Calculated properties

compound	system	method	remark	electron barrier [eV]	hole barrier [eV]
a-Mg2Y2O5 on an InGaAs2 substrate	-	r2SCAN with hybrid band edges	a learned potential made the glass; this method failed its lab check	2.428	2.721
Pnma Ni2Si(101) on Immm CsO(010)	-	r2SCAN+rVV10 with HSE06 band edges	this method failed a lab check: a barrier's change between two metals on one substrate	2.52	0.71
Cr on β-Ga2O3(100)	-	r2SCAN with HSE06 band edges	this method failed its lab check	0.63	3.56
cubic AuZn(110) deposited on monoclinic GdTaO4(010)	-	r2SCAN+rVV10 with HSE06 band edges	this method failed a lab check: a barrier's change between two metals on one substrate; 4f levels left out	1.16	4.45
VPt2/InGaP2(110) Schottky contact	-	r2SCAN with HSE06 band edges	this method failed its lab check	0.93	0.80
tetragonal FePd(101) deposited on orthorhombic PdF4(010)	-	r2SCAN+rVV10 with HSE06 band edges	this method failed a lab check: a barrier's change between two metals on one substrate	0.50	2.46
cubic VN(100) deposited on orthorhombic Sr3Sn2O7(100)	-	r2SCAN+rVV10 with HSE06 band edges	this method failed a lab check: a barrier's change between two metals on one substrate	0.37	3.76
Y_Ni substitutional defect at the NiSi0.5Ge0.5(10-1)/Si0.5Ge0.5(111) heterointerface	1.88 × 10¹⁴ atoms per square centimeter	DFT-HSE06	another sort of site lies lower; a lone dopant may differ; an idealized interface; the same calculation in r2SCAN failed its lab check	0.35	0.57